crystal, system, functional, remark, result
V_O with 2 added H near the a-HfO2/a-InGaZn4O7 interface, 0.6 Å into the amorphous InGaZn4O7 from interface 1, TASK, one site in one model; the passivant doesn't stay bonded at the defect; a nearby site is lower; a lower state of another sort isn't counted; the same calculation in HSE06 missed its lab check, defect level (+4/+2) above EV of a-InGaZn4O7 1.16 eV
O-vacancy defect near the interface of an amorphous Al2O3 film on amorphous InGaZn4O7, "0.7 Å into the amorphous Al2O3 from interface 1, at a site bonded to 2 Al + 1 Zn", DFT-HSE06, one site in one model; one charge is only metastable; includes a wider rearrangement of the stack; this method missed its lab check, "defect level (+1/0) above EV of a-InGaZn4O7 2.48 eV; EC − Et (+1/0, a-InGaZn4O7) -0.01 eV; defect level (+1/0) above EV of a-Al2O3 2.37 eV; EC − Et (+1/0, a-Al2O3) 3.07 eV"